{"compound": "Rb2AgAlH6", "space_group": "I4/mmm", "method": "r2SCAN", "ab-plane effective electron mass [m_0]": 1.6, "electron effective mass along the c axis [m_0]": 1.8}
{"compound": "RbKCuBr4", "space_group": "P2_1/m", "method": "r2SCAN+rVV10", "effective mass of electrons along the crystallographic b axis [m_0]": 0.72, "me* (5° from [001]) [m_0]": 23}
{"compound": "TlPTeO5", "space_group": "P-1", "method": "r2SCAN", "me* (16° from a*) [m_0]": 0.72, "me* (17° from [001]) [m_0]": 1.1, "effective electron mass at 27° to the [011] direction [m_0]": 1.7}
{"compound": "Na3B6O10Cl", "space_group": "P2_12_12_1", "method": "r2SCAN", "electron effective mass along the a axis [m_0]": 0.56, "effective mass of electrons along the crystallographic b axis [m_0]": 0.60, "electron effective mass along the c axis [m_0]": 0.63}
{"compound": "Cu3TaTe3Se", "space_group": "R3m", "method": "r2SCAN+rVV10", "ab-plane effective electron mass [m_0]": 0.99, "electron effective mass along the c axis [m_0]": 1.1}
{"compound": "Gd3(SeO3)4F", "space_group": "P6_3mc", "method": "r2SCAN", "ab-plane effective electron mass [m_0]": 7.7, "electron effective mass along the c axis [m_0]": 24}
{"compound": "Al2TiBr8", "space_group": "Pnnm", "method": "r2SCAN+U+rVV10", "effective mass of electrons along the crystallographic b axis [m_0]": 15, "electron effective mass along the c axis [m_0]": 31, "electron effective mass along the a axis [m_0]": 50}
{"compound": "Li3Al2CrO6", "space_group": "C2/m", "method": "r2SCAN+U", "effective mass of electrons along the crystallographic b axis [m_0]": 11, "effective electron mass at 6° to the [10−1] direction [m_0]": 19, "effective electron mass at 4° to the [101] direction [m_0]": 25}